DFT results

## Rh(C<sub>2</sub>H<sub>4</sub>)<sub>2</sub>(2,4-pentanedionate) adsorbed on Rh(211) with a precoverage of 7.9 O per nm², 1.78 nm² cell, acac: acetylacetonate
rev-vdW-DF2 results
remark: the surface itself rearranges
q<sub>Bader</sub>(ads): 0.51 e
ΔΦ<sub>ads</sub>: -0.95 eV
wavenumber of the stiffest harmonic adsorbate mode: 3130 cm-1

## OH adsorbed on the Si-terminated NiSi<sub>2</sub>(111) surface precovered with 15.6 Si atoms/nm², in-plane cell area 1.15 nm²
rev-vdW-DF2 results
remark: the surface itself rearranges; the layer rearranges into a lower form than its reference
q<sub>Bader</sub>(ads): -0.81 e
ΔΦ<sub>ads</sub>: -0.31 eV
wavenumber of the stiffest harmonic adsorbate mode: 3706 cm-1

## SiF3 adsorbed on Ir(100)
rev-vdW-DF2 results
q<sub>Bader</sub>(ads): 0.30 e
ΔΦ (after minus before adsorption) at one adsorbate per 1.19 nm²: 0.52 eV
wavenumber of the stiffest harmonic adsorbate mode: 874 cm-1

## atomic H adsorbed on Mo(321) precovered with 7.2 Cl per nm², 1.11 nm² cell
rev-vdW-DF2 results
q<sub>Bader</sub>(ads): -0.41 e
ΔΦ<sub>ads</sub>: -0.07 eV
wavenumber of the stiffest harmonic adsorbate mode: 1234 cm-1

## BH<sub>3</sub> adsorbed at Ru(10-15) with 2.4 nm⁻² of pre-adsorbed Me-amd, 1.69 nm² cell, Me-amd: N,N'-dimethylacetamidinate
rev-vdW-DF2 results
q<sub>Bader</sub>(ads): -0.40 e
ΔΦ<sub>ads</sub>: -0.01 eV
wavenumber of the stiffest harmonic adsorbate mode: 2024 cm-1